Simulation summary

crystal, system, theory, remark, ΔHr at 298 K [eV]
reaction Ru(dmpd)2(g) + 3 CH3CH2OH(g) → Ru(s) + 3 CH3CHO(g) + 7 C2H4(g), "dmpd: 2,4-dimethylpentadienyl", ωB97M-V with measured sublimation enthalpies, this method missed its lab check, 4.12
reaction Ir(acac)(CO)2(g) + 10 H2O(g) → Ir(s) + 7 CO2(g) + 27/2 H2(g), acac: acetylacetonate, CCSD(T) with measured sublimation enthalpies, -, 3.94
"reaction MoCl5(g) + 5/2 CH3OH(g) → Mo(s) + 5/2 HCHO(g) + 5 HCl(g), per Mo atom deposited", -, ωB97M(2) with measured sublimation enthalpies, the same calculation in ωB97M-V missed its lab check, 1.80
reaction Rh(EtCp)(cod)(g) + 81/2 O3(g) → Rh(s) + 15 CO2(g) + 81/2 O2(g) + 21/2 H2O(g), "cod: 1,5-cyclooctadiene", CCSD(T) with measured sublimation enthalpies, -, -149.61